DFT results

Formula  Space group  System  Method  Remark  Result
bixbyite-phase In2O3(111) with a hydroxyl coverage of 3.4 bridging OH per nm²  -  reaction O-H* + SiCl4 → O-SiCl3* + HCl (first ligand exchange), 1.78 nm² supercell  r2SCAN+rVV10  the saddle covers only a later part of the step  Δμ⊥ per cell (TS minus unreacted surface, positive toward vacuum) -0.51 e Å
the aqueous equilibrium [Ce(H2O)8]³⁺ + H2PO2⁻ ⇌ [Ce(H2PO2)(H2O)7]²⁺ + H2O  -  ligand, in any protonation state: hypophosphite  r2SCAN-D4/SMD//B3LYP-D4 with 12 explicit outer waters  the same calculation in ωB97M-V/SMD missed its lab check; the method's mean absolute error on like measurements is 2.9 log units; Ce's f orbital was held fixed, which can move it by several kJ/mol  log10 K_assoc at T = 25 °C 3.8
clean Mo(110) surface after addition of 3.6 N/nm²  -  recoil ejection of MoN from the surface, collective kick of the MoN unit (shared ligands in) along the surface normal, outward, 10 Mo–Mo and 2 N–Mo bonds to the surface, Mo at −1.08 Å relative to the highest atom, 0.84 nm² cell, 0 K, one 10.93 eV trajectory, departing species = kicked atoms with ligands that went along, minus any shed  r2SCAN molecular dynamics  -  maximum restoring force on the departing fragment 4.82 eV/Å; rise of the departing fragment at the greatest force 0.74 angstrom
SiH3(NiPr2)/α-cristobalite SiO2(101) with 4.9 F nm⁻²  -  molecular adsorption, coverage 0.61 nm⁻²  r2SCAN+rVV10  -  substrate deformation energy E_def,sub 0.01 eV; deformation energy of the adsorbate 0.02 eV; interaction energy between the deformed adsorbate and the deformed surface -0.51 eV; ΔEc,nl on adsorption (nonlocal dispersion term) -0.34 eV
NH2–ScSi(010) adsorption system (scandium/silicon surface termination, Miller indices in the c < a < b setting)  -  -  optB88-vdW//rev-vdW-DF2  the same calculation in rev-vdW-DF2 missed its lab check  formation energy w.r.t. NH3(g) + H2(g) -1.48 eV
NH3-induced Ti–N bond rupture in the oxidized titanium nitride surface model Ti(OH)3-NHTi(OH)3 under aqueous conditions  -  3 additional explicit waters, etchant concentration 1 mol/L, via initial coordination of the entering group to the metal  ωB97M-V/SMD//B3LYP-D4  this method missed its lab check; the metal has fewer neighbors than in many solids, so may react far more easily than its film; the metal may hold too few waters; ωB97M-V's barriers on metals are below measured ones; forms with a further bridge, which can be much lower, were left out  Gibbs free energy of activation ΔG‡ at 25 °C for the greatest climb from the reactants or any previously reached minimum 24.8 kJ mol⁻¹; log10 of the Eyring rate constant per bond (s⁻¹) at 25 °C and 1 M etchant 8.4
monoclinic HfO2(010) sandwiched between TiN(001) electrodes with an excess of 3.7 O atoms/nm²  -  O atom (bonded to 3 Hf at 2.01 to 2.15 Å; 2.7 Å from the defect's centre; 4.3 Å into the monoclinic HfO2(010) from the electrode's outer plane) at N on O's site (2.1 Å into the monoclinic HfO2(010) from the electrode's outer plane) in a stack  r2SCAN ΔSCF  atoms' shifts narrowly missed their lab check; one small model of the interface; the oxide's binding energies are probably too high  O 1s XPS peak position in binding energy (EF = 0, calibrated to one measured peak) 530.45 eV
gaseous PCl(NiPr2)  -  name: chloro(diisopropylamido)phosphorus  ωB97M-V//ωB97X-D3(BJ)  not checked against measurements  EA_ad 1.34 eV
beta-Ga2O3  C2/m  Zr on Ga's site next to a vacancy of Ga, on the Ga site with 4 O neighbours at a mean 1.84 Å and the Ga site with 4 O neighbours at a mean 1.84 Å, net spin 2 μB at charge 0 and 1 μB at charge -1  DFT-HSE06  it has rearranged away from the named sites; one charge is never the lowest (negative U); such values missed their lab check  lattice relaxation energy in charge state 0, starting from the relaxed structure of charge state -1 1.27 eV; mean number of phonons emitted (Huang–Rhys factor) on relaxing in charge state 0 from the charge -1 geometry 33; 1D effective phonon energy ħΩ, charge 0, 0/-1 CCD 33 meV; lattice relaxation energy in charge state -1, starting from the relaxed structure of charge state 0 1.27 eV; mean number of phonons emitted (Huang–Rhys factor) on relaxing in charge state -1 from the charge 0 geometry 31; 1D effective phonon energy ħΩ, charge -1, 0/-1 CCD 36 meV
amorphous ternary oxide containing indium and gallium in a mole ratio of 1 to 5  -  O atom (bonded to 3 Ga at 1.81 to 2.00 Å), defect-free, melt-quenched sample 7  DFT-r2SCAN  such values missed their lab check; a learned potential made the glass  nuclear quadrupole coupling constant C_Q of ¹⁷O 5.05 MHz; η (EFG) 0.26
WS2 (tungsten sulfide)  -  S primary knock-on atom (PKA), 2H polytype, bonded to 3 W, 150-atom cell at 0 K, r2SCAN+rVV10 lattice, recoil about 3° off [0001] and 47° from a bonded neighbour, impact parameter 0.2 Å to the S atom 3.1 Å ahead  r2SCAN molecular dynamics  -  maximum displacement of the primary knock-on atom after a recoil of 6.91 eV 0.81 angstrom; maximum displacement of the primary knock-on atom after a recoil of 11.9 eV 1.07 angstrom; maximum displacement of the primary knock-on atom after a recoil of 20.6 eV 2.04 angstrom; maximum displacement of the primary knock-on atom after a recoil of 24.8 eV 3.26 angstrom; maximum displacement of the primary knock-on atom after a recoil of 29.7 eV 3.63 angstrom; maximum displacement of the primary knock-on atom after a recoil of 32.6 eV 3.74 angstrom
reconstructed clean β-Si3N4(0001)  -  one impact of a neutral 25 eV O atom, normal incidence, impact line 1.78 Å from a N atom 0.8 Å below the top and 0.46 Å from a Si atom 1.9 Å below the top, slab at 0 K  DFT-r2SCAN  not checked against measurements; one trajectory, not a mean  long-term energy change, relaxed O-bearing slab and sputtered species at rest, relative to the intact slab plus the free O projectile -4.31 eV
amorphous Ga-Zn oxide (Ga:Zn = 2:1)  -  Ga atom (bonded to 4 O at 1.79 to 1.89 Å) (the higher in coupling of 2 such), defect-free, quenched sample 3  HSE06 on r2SCAN geometries  such values missed their lab check; a learned potential made the glass  nuclear quadrupole coupling constant C_Q of ⁷¹Ga -13.6 MHz
wurtzite GaN  -  complex of P replacing N and Fe replacing Ga (P_N–Fe_Ga), charge-state-specific ground-state geometry  DFT-r2SCAN  not checked against measurements  (0/+) defect level above the top of the valence band 0.76 eV; pressure coefficient of the (+1/0) transition level relative to the valence band maximum 9 meV/GPa; rate of change with pressure of EC − ET for the (+1/0) level 26 meV/GPa
an antiparallel bilayer of CdCl2 on SnSe2 midway between AbC AcB and AbC BaC stacking  -  sites lettered from the bottom, anions in capitals, strained to a common lattice  DFT (LDA)  not checked against measurements  energy difference relative to the AbC AcB stacking configuration 13.93 meV per unit cell; vertical separation between the closest atomic planes of neighboring layers 3.079 angstrom; potential step (top vacuum minus bottom vacuum) 92.4 mV
amorphous oxide with a metal composition of In:Ga:Zn = 4:2:3  -  O atom (neighbours Ga at 1.97 Å (which has 5 O), Zn at 2.06 Å (5 O), In at 2.17 Å (6 O), In at 2.20 Å (5 O)), pristine, quenched model 6, 1 eV broadening, energies calibrated against the measured ZnO peak  r2SCAN with half a core hole  not checked against measurements; a learned potential made the glass  oxygen K-edge photoabsorption cross section at peak 1 of 3 1.07 Mb; O K-edge XAS intensity at the top of peak 2 of 3 (as a cross section) 0.80 Mb; O K-edge absorption cross section at the 3rd of 3 peaks 0.90 Mb